At the r2SCAN level, C migration by the interstitial mechanism in monoclinic HfO2 (P21/c) (path: the lowest for long-range travel within one plane, charge -2) (remark: a rival form or path lies close; it may have changed its form; not checked against measurements) shows a migration barrier at -2% biaxial strain in the (001) plane of 1.847 eV.

At the optB88-vdW//rev-vdW-DF2 level, the reaction Sc(CH3NC(CH3)NCH2)* → Sc* + CH3NC(CH3)NCH2* on Al/Sc-terminated Al3Sc(111) precovered with 12.1 N per nm² (in-plane cell area 1.16 nm²) (remark: the same calculation in rev-vdW-DF2 missed its lab check on clean surfaces' barriers; the surface itself rearranges; the layer rearranges into a higher form than its reference, and a lower one may exist; the layer has a lower arrangement that the search missed; counts from the reactant's rearranged layer; the top may be too high, as its layer is in a higher form than the reactant's; may include a further rebuilding of the surface; only an estimate, as no saddle converged) shows a reverse activation barrier from the separately adsorbed products of 1.94 eV.